1. zinc oxide (ZnO) (space group P6₃mc), wurtzite structure, in compression along [2-1-10], other stresses relaxed: r²SCAN compressive Cauchy stress at a compressive strain of 12% 17.8 GPa
2. SiC (space group F-43m), in compression along [111], other stresses relaxed: RPBE compressive Cauchy stress at a compressive strain of 24% 115.8 GPa, compressive Cauchy stress at a compressive strain of 26% 113.7 GPa, compressive Cauchy stress at a compressive strain of 28% 95.0 GPa
3. germanium telluride (GeTe) (space group R3m), polar rhombohedral structure, in compression along [0001], other stresses relaxed: r²SCAN (remark: past the first instability in r2SCAN) compressive Cauchy stress at a compressive strain of 8% 3.07 GPa, compressive Cauchy stress at a compressive strain of 10% 4.10 GPa, compressive Cauchy stress at a compressive strain of 12% 5.00 GPa, compressive Cauchy stress at a compressive strain of 14% 5.37 GPa, compressive Cauchy stress at a compressive strain of 16% 6.02 GPa, compressive Cauchy stress at a compressive strain of 18% 6.32 GPa
4. gallium antimonide (GaSb) (space group F-43m), in compression along [111], other stresses relaxed: RPBE compressive Cauchy stress at a compressive strain of 12% 9.38 GPa, compressive Cauchy stress at a compressive strain of 14% 10.5 GPa